Calculated properties

W on the Ta site in PbTaSe$_2$ [P-6m2, #187] (dopant: W, 25%) was studied in SCAN, where its electronic density of states near the Fermi level (within about 0.4 eV) equals 0.236 states/eV per atom.